Calculations on S diffusion along the coincidence interface of Ir(111) with bcc Ta(110) (commensurate 6:5 supercell, rotated 19.5°, with Ta strained 0.8%/-1.3%) with RPBE (remark: the same calculation in r2SCAN missed its lab check; an idealized interface; metastable, as the host can rebuild around the defect) yield an energy of the pair of substitutional S and a vacancy on Ir sites above the most stable state of S there of 0.43 eV.